Computed values

Task: estimate the r2SCAN meta-GGA result for K2CuPu3O12 (space group C2/m).
Answer: electron DOS mass mde 4.1 m_0, effective density of states for electrons at T = 300 K 2.1e+20 per cm³, energy separation to the next conduction band of the same spin 0.08 eV, valence-band hole effective mass 2.0 m_0, effective hole mass for density of states calculations 2.5 m_0 and Nv at 300 K 1e+20 per cm³